DFT results

When the reaction CH3Cl(g) → CH3* + Cl* (dissociative adsorption) at two neighbouring top atoms (bare C and bare C) on otherwise H-covered 4H-SiC(000-1) (0.98 nm² cell) is calculated with transition-state theory on RPBE//r2SCAN+rVV10 (remark: r2SCAN+rVV10 missed its lab check on barriers; a higher saddle may lie on the way; a spin crossing wasn't calculated), the decadic logarithm of the rate per available site in 1/s, from the gas phase over the barrier, at 1 Torr and 1100 °C is -1.6, the decadic logarithm of the rate per available site in 1/s, from the gas phase over the barrier, at 1 Torr and 1350 °C is -0.8 and the decadic logarithm of the rate per available site in 1/s, from the gas phase over the barrier, at 1 Torr and 1600 °C is -0.1.
We ran transition-state theory on HSE06-D3(BJ)//r2SCAN+rVV10 on the etch step (*Si)2(*SiH)SiF + HF(g) → (*Si)2SiF2 + *SiH2 (HF breaking the Si-Si dimer bond) on Si(100)-(2×1), with one H on each dimer atom (1.18 nm² cell) (remark: r2SCAN+rVV10 missed its lab check on barriers) and found that its log10 of the rate in s⁻¹ at which a free site reacts over the barrier with the gas at 1 Torr, 25 °C is -16.8, its log10 of the rate in s⁻¹ at which a free site reacts over the barrier with the gas at 1 Torr, 250 °C is -8.2, its log10 of the rate in s⁻¹ at which a free site reacts over the barrier with the gas at 1 Torr, 600 °C is -3.5, its log10 k_ads→TS (s⁻¹) at 25 °C, adsorbed state as reactant is -12.2, its log10 k_ads→TS (s⁻¹) at 250 °C, adsorbed state as reactant is -1.6 and its log10 k_ads→TS (s⁻¹) at 600 °C, adsorbed state as reactant is 4.0.
When the reaction AsH3(g) → AsH2* + H* (dissociative adsorption) at the two atoms of one dimer (bare Ge and bare Ge) on clean Ge(001)-2×1 at an in-plane strain of −3.0% (in-plane supercell area 2.41 nm²) is calculated with transition-state theory on HSE06-D3(BJ)//r2SCAN+rVV10 (remark: r2SCAN+rVV10 missed its lab check on barriers), the decadic logarithm of the rate per available site in 1/s, from the gas phase over the barrier, at 1 Torr and 300 °C is 3.2, the decadic logarithm of the rate per available site in 1/s, from the gas phase over the barrier, at 1 Torr and 400 °C is 3.1, the decadic logarithm of the rate per available site in 1/s, from the gas phase over the barrier, at 1 Torr and 500 °C is 3.0, the log10 k_ads→TS (k in s⁻¹) at 300 °C is 5.3, the log10 k_ads→TS (k in s⁻¹) at 400 °C is 6.4 and the log10 k_ads→TS (k in s⁻¹) at 500 °C is 7.2.
We ran transition-state theory on HSE06-D3(BJ)//r2SCAN+rVV10 on the etch step (*O)2SiF2 + CF2(g) → (*O)SiF2-CF2-*O (CF2 inserting into the Si-O back bond; once the site has reacted with 1 HF) on amorphous SiO2 with a surface OH density of 4.1 nm⁻² (initial bonds (Å) of one Si at the site: F 1.57, F 1.58, O 1.59, O 1.61, bond broken: 1.61 Å, cell area: 1.45 nm²) (remark: r2SCAN+rVV10 missed its lab check on barriers; one patch of a glass that a learned potential made; one site of one small amorphous model; the surface is metastable, as it has a lower form) and found that its log base 10 of the number of barrier crossings per second per open site from the gas at 25 °C and 1 Torr is -5.4, its log base 10 of the number of barrier crossings per second per open site from the gas at 250 °C and 1 Torr is -2.7, its log base 10 of the number of barrier crossings per second per open site from the gas at 600 °C and 1 Torr is -1.1, its log10 of the elementary-step rate constant in s⁻¹ from the adsorbed state at T = 25 °C is 0.4, its log10 of the elementary-step rate constant in s⁻¹ from the adsorbed state at T = 250 °C is 5.0 and its log10 of the elementary-step rate constant in s⁻¹ from the adsorbed state at T = 600 °C is 7.5.
When the ligand transfer O* + SO2Cl2 → O-SO2Cl* + Cl*, which hands Cl to a top Ti atom (originally bonded to 5 O) on unmodified anatase TiO2(101) (1.55 nm² slab cell) is calculated with transition-state theory on ωB97M-V//r2SCAN+rVV10 (remark: not checked against measurements), the log10 of the rate in s⁻¹ at which a free site reacts over the barrier with the gas at 1 Torr, 150 °C is -7.7, the log10 of the rate in s⁻¹ at which a free site reacts over the barrier with the gas at 1 Torr, 250 °C is -6.2, the log10 of the rate in s⁻¹ at which a free site reacts over the barrier with the gas at 1 Torr, 350 °C is -5.1, the log10 k_ads→TS (s⁻¹) at 150 °C, adsorbed state as reactant is -4.2, the log10 k_ads→TS (s⁻¹) at 250 °C, adsorbed state as reactant is -1.1 and the log10 k_ads→TS (s⁻¹) at 350 °C, adsorbed state as reactant is 0.9.
We ran transition-state theory on rev-vdW-DF2//r2SCAN+rVV10 on the reaction AsH3(g) → AsH2* + H* (dissociative adsorption) at the two atoms of one dimer (bare Ge and bare Ge) on clean Si(001)-2x1, Ge top layer (in-plane supercell area 2.36 nm²) (remark: r2SCAN+rVV10 missed its lab check on barriers) and found that its decadic logarithm of the rate per available site in 1/s, from the gas phase over the barrier, at 1 Torr and 400 °C is 1.6, its decadic logarithm of the rate per available site in 1/s, from the gas phase over the barrier, at 1 Torr and 600 °C is 1.9, its decadic logarithm of the rate per available site in 1/s, from the gas phase over the barrier, at 1 Torr and 800 °C is 2.1, its decadic logarithm of the rate per available site in 1/s, from the gas phase over the barrier, at 1 Torr and 1000 °C is 2.2, its log10 k_ads→TS (k in s⁻¹) at 400 °C is 7.4 and its log10 k_ads→TS (k in s⁻¹) at 600 °C is 8.6.
We ran transition-state theory on rev-vdW-DF2//r2SCAN+rVV10 on the reaction O-HfI3* + H2O → O-HfI2(OH)* + HI (co-reactant's ligand exchange; following O-H* + HfI4 → O-HfI3* + HI; the grafted Hf is bonded to two O and one OH of the surface) on hydroxylated monoclinic-phase HfO2 (-111), OH site density 2.3 per nm² terminal plus 2.3 per nm² bridging (in-plane supercell area 1.31 nm²) (remark: r2SCAN+rVV10 missed its lab check on barriers; the barrier may be largely the molecule's release from another site; the products lie above the transition state) and found that its decadic logarithm of the rate per available site in 1/s, from the gas phase over the barrier, at 1 Torr and 400 °C is 4.9, its log10 k_ads→TS (k in s⁻¹) at 100 °C is -2.1, its log10 k_ads→TS (k in s⁻¹) at 200 °C is 1.2, its log10 k_ads→TS (k in s⁻¹) at 300 °C is 3.4 and its log10 k_ads→TS (k in s⁻¹) at 400 °C is 5.0.
We ran transition-state theory on r2SCAN+rVV10 on the ligand transfer F* + SiCl4 → Cl* + SiFCl3, which hands Cl to a top Zr atom (originally bonded to 6 F) on beta-ZrF4 (100) (1.54 nm² slab cell) (remark: this method missed its lab check on barriers) and found that its log10 of the rate in s⁻¹ at which a free site reacts over the barrier with the gas at 1 Torr, 150 °C is -4.0, its log10 of the rate in s⁻¹ at which a free site reacts over the barrier with the gas at 1 Torr, 250 °C is -3.2, its log10 of the rate in s⁻¹ at which a free site reacts over the barrier with the gas at 1 Torr, 350 °C is -2.6, its log10 k_ads→TS (s⁻¹) at 150 °C, adsorbed state as reactant is 1.6, its log10 k_ads→TS (s⁻¹) at 250 °C, adsorbed state as reactant is 3.5 and its log10 k_ads→TS (s⁻¹) at 350 °C, adsorbed state as reactant is 4.7.
We ran transition-state theory on rev-vdW-DF2//r2SCAN+rVV10 on the reaction SiH2Cl2(g) → SiHCl2* + H* (dissociative adsorption; SiHCl2 goes to the P atom and H to the Si atom) at the two atoms of one dimer (bare Si and bare P) on clean (001) surface of silicon with 2×1 periodicity (in-plane supercell area 2.36 nm²) (remark: r2SCAN+rVV10 missed its lab check on barriers; a lower path may exist) and found that its decadic logarithm of the rate per available site in 1/s, from the gas phase over the barrier, at 1 Torr and 400 °C is 0.1, its decadic logarithm of the rate per available site in 1/s, from the gas phase over the barrier, at 1 Torr and 600 °C is 0.4, its decadic logarithm of the rate per available site in 1/s, from the gas phase over the barrier, at 1 Torr and 800 °C is 0.7, its decadic logarithm of the rate per available site in 1/s, from the gas phase over the barrier, at 1 Torr and 1000 °C is 0.9, its log10 k_ads→TS (k in s⁻¹) at 400 °C is 7.5 and its log10 k_ads→TS (k in s⁻¹) at 600 °C is 8.4.
When the reaction AlCl3(g) + H* → AlCl2* + HCl(g) (exchange with a surface group; the molecule's Cl atom bonds to the surface group's H atom, and the rest of the molecule stays on the surface) at a surface Al atom on H-covered AlN(0001) surface (3/4 ML H, 1.00 nm² supercell) is calculated with transition-state theory on RPBE//r2SCAN+rVV10 (remark: not checked against measurements; a higher saddle may lie on the way; a lower path may exist; the barrier may be largely the molecule's release from another site), the decadic logarithm of the rate per available site in 1/s, from the gas phase over the barrier, at 1 Torr and 1100 °C is -1.4, the decadic logarithm of the rate per available site in 1/s, from the gas phase over the barrier, at 1 Torr and 1350 °C is -0.8, the decadic logarithm of the rate per available site in 1/s, from the gas phase over the barrier, at 1 Torr and 1600 °C is -0.4, the log10 k_ads→TS (k in s⁻¹) at 1100 °C is 5.3, the log10 k_ads→TS (k in s⁻¹) at 1350 °C is 6.6 and the log10 k_ads→TS (k in s⁻¹) at 1600 °C is 7.6.
When the ligand transfer F* + HCl → Cl* + HF, which hands Cl to a top Si atom (originally bonded to 3 N and 1 F) on β-Si3N4(0001) surface terminated with 6.0 F and 6.0 NH per nm² (1.50 nm² slab cell) is calculated with transition-state theory on RPBE//r2SCAN+rVV10 (remark: r2SCAN+rVV10 missed its lab check on barriers), the log10 of the rate in s⁻¹ at which a free site reacts over the barrier with the gas at 1 Torr, 150 °C is -24.9, the log10 of the rate in s⁻¹ at which a free site reacts over the barrier with the gas at 1 Torr, 250 °C is -19.7 and the log10 of the rate in s⁻¹ at which a free site reacts over the barrier with the gas at 1 Torr, 350 °C is -16.1.
When the reaction AsH3(g) → AsH2* + H* (dissociative adsorption; AsH2 goes to the Ga atom and H to the As atom) at two top atoms that surface each other across a trough (bare Ga and bare As) on clean GaAs (110) (in-plane supercell area 1.35 nm²) is calculated with transition-state theory on RPBE//r2SCAN+rVV10 (remark: r2SCAN+rVV10 missed its lab check on barriers), the decadic logarithm of the rate per available site in 1/s, from the gas phase over the barrier, at 1 Torr and 400 °C is -1.1, the decadic logarithm of the rate per available site in 1/s, from the gas phase over the barrier, at 1 Torr and 550 °C is -0.4 and the decadic logarithm of the rate per available site in 1/s, from the gas phase over the barrier, at 1 Torr and 700 °C is 0.1.
When the reaction AsH3(g) + H* → AsH2* + H2(g) (exchange with a surface group; the molecule's H atom bonds to the surface group's H atom, and the rest of the molecule stays on the surface) at a surface P atom on GaP(001) 2×2 surface under H coverage (one H per dimer, 1.18 nm² cell) is calculated with transition-state theory on rev-vdW-DF2//r2SCAN+rVV10 (remark: not checked against measurements), the decadic logarithm of the rate per available site in 1/s, from the gas phase over the barrier, at 1 Torr and 400 °C is -4.9, the decadic logarithm of the rate per available site in 1/s, from the gas phase over the barrier, at 1 Torr and 550 °C is -3.5, the decadic logarithm of the rate per available site in 1/s, from the gas phase over the barrier, at 1 Torr and 700 °C is -2.5 and the log10 k_ads→TS (k in s⁻¹) at 400 °C is 3.1.
When the etch step ClF3(g) → ClF2 (on 1 O) + F (on 1 Mo) (ClF3 breaking its Cl-F bond) on clean (010)-oriented α-MoO3 slab (1.29 nm² slab cell) is calculated with transition-state theory on HSE06-D3(BJ)//r2SCAN+rVV10 (remark: not checked against measurements; the slab may be too thin), the log10 of the rate in s⁻¹ at which a free site reacts over the barrier with the gas at 1 Torr, 25 °C is -8.8, the log10 of the rate in s⁻¹ at which a free site reacts over the barrier with the gas at 1 Torr, 250 °C is -4.9, the log10 of the rate in s⁻¹ at which a free site reacts over the barrier with the gas at 1 Torr, 600 °C is -2.6, the log10 k_ads→TS (s⁻¹) at 25 °C, adsorbed state as reactant is -0.6 and the log10 k_ads→TS (s⁻¹) at 250 °C, adsorbed state as reactant is 4.5.
We ran transition-state theory on rev-vdW-DF2//r2SCAN+rVV10 on the etch step *NH + HCl(g) → Cl (on 1 Ta) + *NH-H (HCl splitting its H-Cl bond; once the site has reacted with 1 HCl) on bare cubic TaN(100), distorted (1.54 nm² slab cell) (remark: not checked against measurements; a barrierless path may exist; its electronic state is in doubt; the ideal slab's distortion is peculiar to this cell) and found that its log10 of the rate in s⁻¹ at which a free site reacts over the barrier with the gas at 1 Torr, 25 °C is 3.1, its log10 of the rate in s⁻¹ at which a free site reacts over the barrier with the gas at 1 Torr, 250 °C is 3.0, its log10 of the rate in s⁻¹ at which a free site reacts over the barrier with the gas at 1 Torr, 600 °C is 3.0, its log10 k_ads→TS (s⁻¹) at 25 °C, adsorbed state as reactant is 8.2, its log10 k_ads→TS (s⁻¹) at 250 °C, adsorbed state as reactant is 9.7 and its log10 k_ads→TS (s⁻¹) at 600 °C, adsorbed state as reactant is 10.5.
We ran transition-state theory on HSE06-D3(BJ)//r2SCAN+rVV10 on the reaction SiH3CH3(g) → SiH2CH3* + H* (dissociative adsorption) at the two atoms of one dimer (bare Si and bare Si) on clean Si0.75Ge0.25(001)-(2×1) (in-plane supercell area 2.41 nm²) (remark: r2SCAN+rVV10 missed its lab check on barriers; one random arrangement of the alloy) and found that its decadic logarithm of the rate per available site in 1/s, from the gas phase over the barrier, at 1 Torr and 400 °C is 4.0, its decadic logarithm of the rate per available site in 1/s, from the gas phase over the barrier, at 1 Torr and 600 °C is 3.6, its decadic logarithm of the rate per available site in 1/s, from the gas phase over the barrier, at 1 Torr and 800 °C is 3.3, its decadic logarithm of the rate per available site in 1/s, from the gas phase over the barrier, at 1 Torr and 1000 °C is 3.2, its log10 k_ads→TS (k in s⁻¹) at 400 °C is 9.1 and its log10 k_ads→TS (k in s⁻¹) at 600 °C is 9.8.
We ran transition-state theory on RPBE//r2SCAN+rVV10 on the reaction Si2H6(g) → SiH3* + SiH3* (dissociative adsorption; SiH3 goes to the Si atom and SiH3 to the Sn atom) at the two atoms of one dimer (bare Si and bare Sn) on Si(001)-(2×1) with all other surface sites capped by H (in-plane supercell area 2.36 nm²) (remark: r2SCAN+rVV10 missed its lab check on barriers; one fragment hasn't reached its own site) and found that its decadic logarithm of the rate per available site in 1/s, from the gas phase over the barrier, at 1 Torr and 400 °C is -4.9, its decadic logarithm of the rate per available site in 1/s, from the gas phase over the barrier, at 1 Torr and 600 °C is -3.4, its decadic logarithm of the rate per available site in 1/s, from the gas phase over the barrier, at 1 Torr and 800 °C is -2.4 and its decadic logarithm of the rate per available site in 1/s, from the gas phase over the barrier, at 1 Torr and 1000 °C is -1.7.
We ran transition-state theory on HSE06-D3(BJ)//r2SCAN+rVV10 on the ligand transfer F* + SiCl4 → Cl* + SiFCl3, which hands Cl to a top Sn atom (originally bonded to 5 O and 1 F) on fluorine-terminated rutile SnO2(110) at 9.3 F nm⁻² (1.29 nm² slab cell) (remark: r2SCAN+rVV10 missed its lab check on barriers; sensitive to the slab's thickness) and found that its log10 of the rate in s⁻¹ at which a free site reacts over the barrier with the gas at 1 Torr, 150 °C is -8.5, its log10 of the rate in s⁻¹ at which a free site reacts over the barrier with the gas at 1 Torr, 250 °C is -6.7, its log10 of the rate in s⁻¹ at which a free site reacts over the barrier with the gas at 1 Torr, 350 °C is -5.5, its log10 k_ads→TS (s⁻¹) at 150 °C, adsorbed state as reactant is -3.2, its log10 k_ads→TS (s⁻¹) at 250 °C, adsorbed state as reactant is -0.4 and its log10 k_ads→TS (s⁻¹) at 350 °C, adsorbed state as reactant is 1.5.
We ran transition-state theory on RPBE//r2SCAN+rVV10 on the etch step F2(g) → F (near the surface, with no covalent bond to it) + F (on 1 B) (F2 breaking its F-F bond) on monolayer h-BN (A_cell = 1.35 nm²) (remark: not checked against measurements; a spin crossing wasn't calculated) and found that its log base 10 of the number of barrier crossings per second per open site from the gas at 25 °C and 1 Torr is 1.0, its log base 10 of the number of barrier crossings per second per open site from the gas at 250 °C and 1 Torr is 2.0, its log base 10 of the number of barrier crossings per second per open site from the gas at 600 °C and 1 Torr is 2.7 and its log10 of the elementary-step rate constant in s⁻¹ from the adsorbed state at T = 25 °C is 8.8.
We ran transition-state theory on RPBE//r2SCAN+rVV10 on the ligand transfer F* + SiHCl(CH3)2 → H* + SiFCl(CH3)2, which hands H to the added Al atom (originally bonded to 5 F) on α-AlF3(01-12) + 1 AlF3 (1.92 nm² slab cell) (remark: r2SCAN+rVV10 missed its lab check on barriers; a lower path may exist; the barrier may be largely the molecule's release from another site) and found that its log10 of the rate in s⁻¹ at which a free site reacts over the barrier with the gas at 1 Torr, 150 °C is -17.2, its log10 of the rate in s⁻¹ at which a free site reacts over the barrier with the gas at 1 Torr, 250 °C is -13.9 and its log10 of the rate in s⁻¹ at which a free site reacts over the barrier with the gas at 1 Torr, 350 °C is -11.6.
When the reaction O-AlMe2* + H2O2 → O-AlMe(OMe)* + H2O (oxidant's insertion; following O-H* + AlMe3 → O-AlMe2* + CH4; the grafted Al is bonded to one O and one OH of the surface) on hydroxyl-terminated α-Al2O3(0001), 15.3 bridging OH per nm² (in-plane supercell area 1.37 nm²) is calculated with transition-state theory on ωB97M-V//r2SCAN+rVV10 (remark: not checked against measurements), the decadic logarithm of the rate per available site in 1/s, from the gas phase over the barrier, at 1 Torr and 100 °C is -0.9, the decadic logarithm of the rate per available site in 1/s, from the gas phase over the barrier, at 1 Torr and 200 °C is -0.5, the decadic logarithm of the rate per available site in 1/s, from the gas phase over the barrier, at 1 Torr and 300 °C is -0.1, the decadic logarithm of the rate per available site in 1/s, from the gas phase over the barrier, at 1 Torr and 400 °C is 0.1, the log10 k_ads→TS (k in s⁻¹) at 100 °C is 2.1 and the log10 k_ads→TS (k in s⁻¹) at 200 °C is 4.5.
When the reaction Si2H6(g) → SiH3* + SiH3* (dissociative adsorption) at the two atoms of one dimer (bare Si and bare Si) on otherwise H-covered Si(001)-2×1, with one Sb atom just under the site (2.36 nm² cell) is calculated with transition-state theory on r2SCAN+rVV10 (remark: this method missed its lab check on barriers; a lower path may exist), the decadic logarithm of the rate per available site in 1/s, from the gas phase over the barrier, at 1 Torr and 400 °C is -5.8, the decadic logarithm of the rate per available site in 1/s, from the gas phase over the barrier, at 1 Torr and 600 °C is -4.0, the decadic logarithm of the rate per available site in 1/s, from the gas phase over the barrier, at 1 Torr and 800 °C is -2.8, the decadic logarithm of the rate per available site in 1/s, from the gas phase over the barrier, at 1 Torr and 1000 °C is -2.0, the log10 k_ads→TS (k in s⁻¹) at 400 °C is 1.9 and the log10 k_ads→TS (k in s⁻¹) at 600 °C is 4.3.
When the ligand transfer F* + SiCl2(CH3)2 → Cl* + SiFCl(CH3)2, which hands Cl to a top Zn atom (originally bonded to 5 F) on ZnF2(110) (1.65 nm² slab cell) is calculated with transition-state theory on RPBE//r2SCAN+rVV10 (remark: r2SCAN+rVV10 missed its lab check on barriers), the log10 of the rate in s⁻¹ at which a free site reacts over the barrier with the gas at 1 Torr, 150 °C is -12.5, the log10 of the rate in s⁻¹ at which a free site reacts over the barrier with the gas at 1 Torr, 250 °C is -10.1 and the log10 of the rate in s⁻¹ at which a free site reacts over the barrier with the gas at 1 Torr, 350 °C is -8.4.
We ran transition-state theory on r2SCAN+rVV10 on the reaction PH3(g) → PH2* + H* (dissociative adsorption; PH2 goes to the Ga atom and H to the As atom) at two bonded surface atoms (bare Ga and bare As) on clean In0.5Ga0.5As (110) (in-plane supercell area 1.46 nm²) (remark: this method missed its lab check on barriers; one random arrangement of the alloy) and found that its decadic logarithm of the rate per available site in 1/s, from the gas phase over the barrier, at 1 Torr and 400 °C is -1.8, its decadic logarithm of the rate per available site in 1/s, from the gas phase over the barrier, at 1 Torr and 550 °C is -0.9, its decadic logarithm of the rate per available site in 1/s, from the gas phase over the barrier, at 1 Torr and 700 °C is -0.3, its log10 k_ads→TS (k in s⁻¹) at 400 °C is 3.1, its log10 k_ads→TS (k in s⁻¹) at 550 °C is 4.8 and its log10 k_ads→TS (k in s⁻¹) at 700 °C is 6.0.